compound & symmetry & case & theory & result & measured \\
\hline
AlBa$_2$O$_3$Cl & P4/nmm & - & r2SCAN+D3(BJ) & calculated smallest direct gap 4.077 eV & - \\
ZrAg$_2$SeTe$_2$ & Cmc2$_1$ & - & HSE06 & calculated smallest direct gap 0.676 eV & - \\
InGaB2N4 & I-42m & - & r2SCAN & calculated smallest direct gap 2.367 eV & - \\
Li2RaPbSe4 & I-42m & - & MS0 & calculated smallest direct gap 1.281 eV & - \\
Al$_3$RhS$_6$ & R$\bar{3}$ & - & HSE06 & calculated smallest direct gap 2.187 eV & - \\
BiMgSbF$_{12}$ & P1 & biaxially strained by +1.5% in the (001) plane & HSE06+D3(BJ) & calculated smallest direct gap 5.261 eV; energy relative to the unstrained cell 1.041 meV/atom; mean in-plane stress, positive in tension 0.798 GPa & - \\
NbLi$_3$O$_4$ & I4/mmm & biaxially strained by +1.5% in the (110) plane, cell otherwise fixed & r2SCAN+D3(BJ)-ATM & calculated smallest direct gap 1.659 eV & - \\
Zn$_3$CdTe$_4$ & R3m & +3% [11$\bar{2}$0] uniaxial strain & HSE06 & calculated smallest direct gap 1.818 eV & - \\
Cd$_2$ZnC$_3$N$_6$ & C2/m & biaxially strained by -1% in the (010) plane & DD-RSH-CAM & calculated smallest direct gap 4.675 eV & - \\
RbRhS2 & R-3m & on the lattice of KRhS2 & HSE06 & calculated smallest direct gap 2.329 eV & - \\
Be$_2$Sn$_2$P$_3$Bi & C2 & - & HSE06 & calculated smallest direct gap 0.913 eV & - \\
CdS & P63mc & - & HSE06 & calculated smallest direct gap 2.114 eV & CdS (sphalerite, F-43m): band gap 2.42 eV (298 K) \\
In2AlP3 & P3m1 & - & HSE06 & calculated smallest direct gap 2.028 eV & - \\
Mg$_5$BaP$_4$ & P$\bar{3}$m1 & +2.25% uniaxial deformation along [1$\bar{1}$00], cell otherwise fixed & r2SCAN+D4 & calculated smallest direct gap 1.843 eV & - \\
PdCsBr$_3$ & C2/m & - & rSCAN & calculated smallest direct gap 1.521 eV & - \\
Cu$_3$CsSe$_2$ & P$\bar{3}$m1 & - & RS-DDH & calculated smallest direct gap 2.934 eV & - \\
CdCa$_2$Se$_2$F$_2$ & P$\bar{4}$m2 & - & PBEsol & calculated smallest direct gap 1.976 eV & - \\
KBrI$_2$ & P6$_3$/mmc & - & PBEsol & calculated smallest direct gap 1.689 eV & - \\
Sc$_2$Se$_3$ & Immm & +0.5% [010] uniaxial strain & revM06 & calculated smallest direct gap 3.842 eV & unstrained Sc2Se3 (Fddd): band gap 2.13 eV \\
Mo$_2$YLaN$_6$ & Amm2 & biaxially strained by -0.75% in the (010) plane & HSE06 & calculated smallest direct gap 1.902 eV & - \\
HKRb$_{2}$Te & #123 & [100] axis strained uniaxially by +2% & HSE06 & calculated smallest direct gap 3.374 eV & - \\
B$_3$PAsSb & Cm & - & HSE06 & calculated smallest direct gap 1.715 eV & - \\
Al$_2$GaInP$_4$ & I$\bar{4}$ & - & CAM-B3LYP & calculated smallest direct gap 5.034 eV & - \\
Ti$_3$Si$_4$C$_7$ & R3m & biaxially strained by +2% in the (10$\bar{1}$0) plane, cell otherwise fixed & optB86b-vdW & calculated smallest direct gap 1.183 eV & - \\